Calculated properties

Compound, Space group, System, Method, Remark, Reduction of the lattice thermal conductivity at 300 K [%], Added thermal resistivity at 300 K [m K/kW]
3C-silicon carbide, F-43m, "substitutional Gd on the C site, charge +3, Gd relaxed off the site, no free-carrier scattering, 1e20 defects/cm³", r²SCAN + T-matrix and Boltzmann transport, this method missed its lab check on dopants that give free carriers; the defect's scattering is probably a little low; may not be converged in the phonon mesh, 76, 6.1